First-principles data

r2SCAN+rVV10 predicts that wurtzite-type Zn<sub>0.67</sub>Mg<sub>0.33</sub>O containing Ti at 4.17% of cation sites and charge-balancing cation vacancies at 4.17% of cation sites (relaxed lattice parameters and positions (zero stress), one Zn<sub>28</sub>Mg<sub>16</sub>Ti<sub>2</sub>O<sub>48</sub> SQS, no configurational averaging) (remark: the cell is held, and may deform if free) has an effective IR-active phonon frequency for E ⊥ c of 440 1/cm and an effective polar phonon frequency (∥ c) of 279 1/cm.